Calculated properties

## CsBiSnTe$_3$ in P2$_1$/m
r2SCAN+rVV10 results
ΔH$_f$: -0.59 eV/atom

## TiV$_2$Pt in Ama2
r²SCAN results
Fermi-level DOS projected onto Ti 3d orbitals (per eV per Ti atom): 0.44
Fermi-level DOS projected onto V 3d orbitals (per eV per V atom): 0.78
Fermi-level DOS projected onto Pt 5d orbitals (per eV per Pt atom): 0.19

## KBeP3O9 in P212121
r²SCAN results
ΔH$_f$: -2.49 eV/atom

## Sr$_9$Ni$_7$O$_{21}$ in P1
r2SCAN+U results
conduction-band effective mass: 11.00 m_e

## La$_3$GeSi in Pmmn
r²SCAN results
ρλ product along the least favorable axis: 43.0 ×10⁻¹⁶ Ω m²
transport spin polarization: 59 %

## Ca$_2$TaVO$_6$ in P$\bar{1}$
r2SCAN+U results
electron density-of-states effective mass: 2.2 m_e
effective density of states in the conduction band at room temperature: 8.3e+19 per cm³
energy separation to the next conduction band of the same spin: 0.83 eV
m$_h$: 8.1 m_e
density-of-states mass m$_d$* for holes: 12 m_e
N$_v$ at room temperature: 1e+21 per cm³

## Ba3Bi2MnO9 in P-3m1
r2SCAN+U results
logarithmic volume derivative of the magnetic moment: 1.27
bulk modulus: 128 GPa

## NiRh4Pt4 in I4/mmm
r²SCAN results
atomic volume: 14.2 Å³ per atom

## Li$_2$Np$_2$VS$_6$ in C2/m
r²SCAN results
atomic volume: 21.3 Å³ per atom

## wurtzite-derived Mg$_2$SbN$_3$
HSE06 results
theoretical minimum direct band gap: 2.70 eV
theoretical band gap with SOC: 2.70 eV
theoretical smallest same-k valence-to-conduction gap with SOC: 2.70 eV

## MnCo$_2$InC in P4/mmm
r²SCAN results
principal component of the electric field gradient at the carbon site: -0.83 ×10²¹ V/m²
carbon electric field gradient (EFG) asymmetry parameter: 0.28

## brannerite-type magnesium metavanadate in C2/m
r²SCAN results
elastic stiffness C11: 117 GPa
elastic stiffness C12: 86.5 GPa
elastic stiffness C13: 22.8 GPa
elastic stiffness C22: 210 GPa
elastic stiffness C23: 76.7 GPa
elastic stiffness C33: 85.6 GPa

## trichlorosulfonium tetrachloroaluminate in Pc
r2SCAN+rVV10 results
Al 3p PDOS per atom integrated over occupied states: 1.5
S 3p PDOS per atom integrated over occupied states: 3.2
Cl 3p PDOS per atom integrated over occupied states: 5.3
occupied Cl 3p band centre relative to the VBM: -1.75 eV

## C13H8F2N4S in C2/c
r2SCAN+rVV10 shifted to the HSE06 gap results
refractive index n (λ → ∞): 1.86
electronic part of the relative permittivity (ε$_{el}$): 3.48
n at 589 nm: 2.01
long-wavelength birefringence: 0.360
Δn(589 nm): 0.532
optical absorption edge at 1 μm⁻¹ (direct transitions only): 2.23 eV

## ZrTi$_5$C$_3$ in C2/m
r²SCAN results
400–700 nm absorption cross section per volume of a sphere in water in the small-particle limit: 14 μm²/μm³
700–1350 nm absorption cross section per volume of a sphere in water in the small-particle limit: 7.4 μm²/μm³

## Ba$_{12}$Ag$_6$Sn in Im$\bar{3}$
r²SCAN results
bulk modulus B: 16 GPa

## CuInTiS$_3$ in Cmcm
r²SCAN results
Fermi-level DOS projected onto Cu 3d orbitals (per eV per Cu atom): 0.008
Fermi-level DOS projected onto In 5s orbitals (per eV per In atom): 0.017
Fermi-level DOS projected onto In 5p orbitals (per eV per In atom): 0.004
Fermi-level DOS projected onto Ti 3d orbitals (per eV per Ti atom): 0.089
Fermi-level DOS projected onto S 3p orbitals (per eV per S atom): 0.014

## Zr5Pb3O in P63/mcm
r²SCAN results
average imaginary part of the interband relative permittivity (800–2500 nm): 23

## GaSeBr$_7$ in Pc
r2SCAN with spin–orbit coupling results
valence-band spin splitting: 40 meV
k-linear spin-splitting coefficient of the valence band: 0.24 eV Å
conduction-band spin splitting: 23 meV

## Pd$_6$In$_5$Ga in Cmmm
r²SCAN results
ρλ product along the least favorable axis: 14.7 ×10⁻¹⁶ Ω m²

## Ag$_{12}$ZnAl$_3$ in P4/mmm
r²SCAN results
reflectance at 450 nm: 60 %
reflectance at 550 nm: 78 %
reflectance at 633 nm: 78 %
reflectance at 650 nm: 77 %

## lead titanate in P2$_1$/c
r²SCAN results
principal component of the electric field gradient at the lead site: 16.2 ×10²¹ V/m²
lead electric field gradient (EFG) asymmetry parameter: 0.59
principal component of the electric field gradient at the titanium site: 4.02 ×10²¹ V/m²
titanium electric field gradient (EFG) asymmetry parameter: 0.64
magnitude of e²qQ/h at the Ti site: 24.0 MHz
highest-frequency Ti NQR line: 4.92 MHz

## C$_{20}$H$_{12}$N$_2$O$_2$ in P$\bar{1}$
r2SCAN+rVV10 results
hull distance: 168 meV atom⁻¹
E$_{coh}$ per atom: 5.60 eV/atom
ρ: 1.57 g/cm³

## Sr$_2$Pd$_2$Cu in C2/c
r²SCAN results
Fermi-level DOS projected onto Sr 4d orbitals (per eV per Sr atom): 0.32
Fermi-level DOS projected onto Pd 4d orbitals (per eV per Pd atom): 0.095
Fermi-level DOS projected onto Cu 3d orbitals (per eV per Cu atom): 0.074

## Ti$_4$Fe$_8$GeSi$_3$ in R$\bar{3}$m
r2SCAN shifted to the HSE06 gap results
theoretical optical absorption onset relative to E$_g$: 0.10 eV
optical absorption edge at 10 μm⁻¹ (direct transitions only): 2.35 eV
linear absorption coefficient (direct transitions, 589 nm): 6.0 per μm
ideal solar cell efficiency for a 0.5 μm thick absorber with direct absorption only: 21.5 %

## Na$_2$MnGeO$_4$ in Pc
r2SCAN+U results
B/G ratio: 2.81
speed of sound (longitudinal): 5.51 km/s
transverse sound velocity: 2.71 km/s
average elastic wave velocity v$_m$: 3.04 km/s
Debye temperature: 377 K
amorphous limit of the lattice thermal conductivity: 1.1 W m⁻¹ K⁻¹

## BaZn$_2$Ga$_2$ in P4/nmm
r²SCAN results
ΔH$_f$: -0.37 eV/atom

## Ba$_2$NiOsO$_6$ in Fm$\bar{3}$m
r2SCAN+U results
ω$_p$: 1.42 eV
root-mean-square Fermi velocity: 1.23 ×10⁵ m/s
λ × ρ$_0$: 33.7 ×10⁻¹⁶ Ω m²
transport spin polarization: 100 %

## Ni$_8$RhTe$_8$ in Fm$\bar{3}$m
r²SCAN results
Fermi-level DOS projected onto Ni 3d orbitals (per eV per Ni atom): 0.95
Fermi-level DOS projected onto Rh 4d orbitals (per eV per Rh atom): 1.08
Fermi-level DOS projected onto Te 5s orbitals (per eV per Te atom): 0.051
Fermi-level DOS projected onto Te 5p orbitals (per eV per Te atom): 0.63

## C$_{14}$H$_{12}$Ag$_2$N$_8$S$_2$ in Aea2
r2SCAN+rVV10 results
∂E$_g$/∂p: -22.5 meV/GPa
theoretical V(dE_g/dV): 0.26 eV
theoretical hydrostatic deformation potential of the lowest direct gap (dE/d ln V): 0.23 eV
bulk modulus: 11.6 GPa

## Sr$_2$InReO$_6$ in P2$_1$/c
r²SCAN results
N$_v$ at room temperature: 1.1e+20 per cm³
separation of the two highest valence bands in the VBM spin channel: 0.00 eV
energy separation between the spin-up and spin-down valence-band maxima: 2.58 eV

## Nb$_6$VW$_2$ in C2/m
r²SCAN results
atomic volume: 16.9 Å³ per atom